Simulation summary

Cl substituting for Al at the Σ11 (113)[1-10] symmetric tilt grain boundary in L12 Al3Sc, solute coverage of 1.81 nm⁻² / DFT-r2SCAN / shortest Cl-Sc distance 2.51 Å / shortest Cl-Al distance 3.08 Å / Bader charge of the Cl solute -0.92 e / expansion normal to the boundary, relative to the clean one 0.14 Å